Computed values

[r2SCAN+rVV10, against HSE06's band edges] 4H-SnS₂, Bi_Sn center: defect's donor level, below the conduction-band bottom = 1.40 eV, defect's acceptor level, above the valence-band top = 1.17 eV, defect's deepest level, from the nearer band edge = 0.98 eV, peak of the defect's emission = 0.89 eV, defect's classical barrier to capture = 0.69 eV
[r2SCAN meta-GGA] tetragonal BaAg₂Ge₂ (1 0 2) surface (I4/mmm, no. 139) (remark: perhaps lowered by a distortion): surface energy = 0.8 J/m²
[HSE06 hybrid DFT] pyroxene CaCoGe₂O₆: volume = 12 Å³ per atom
[HSE06 hybrid DFT] tetragonal CaPrAlO₄ (I4mm, no. 107) (remark: 4f levels left out): computed least direct gap = 5.06 eV, computed band gap with spin-orbit coupling = 4.50 eV
[r2SCAN meta-GGA] monoclinic Ti₃MoB₄ (Pm, no. 6): volume = 10 Å³ per atom
[HSE06 hybrid DFT] Ag2HgGeTe2S2 (C2): computed least direct gap = 1.11 eV, computed band gap with spin-orbit coupling = 0.97 eV
[G0W0@r2SCAN] orthorhombic In₃SbO₇ (Cmcm, no. 63), start: r²SCAN: least direct gap by G0W0 from r2SCAN = 2.77 eV, excess of the least direct gap over the band gap by G0W0 from r2SCAN = 0.18 eV
[r2SCAN meta-GGA] Sc2GeN (P63/mmc), (21-30) surface: surface energy = 1.5 J/m²